Calculated properties

ordered InAs<sub>0.375</sub>Sb<sub>0.625</sub> (space group #8), substitutional sulfur on the arsenic site (SAs) (site 2 of 3), 1 out of 9 / hybrid DFT (HSE06) / computed HOMO-LUMO energy gap ΔE<sub>HL</sub> 0.000 eV
TiCr2 (space group Fd-3m) / PBEsol+DMFT / maximum long-time d-shell magnetic moment in the paramagnetic phase 0.143 μB / largest unscreened (instantaneous) d-shell local moment 1.987 μB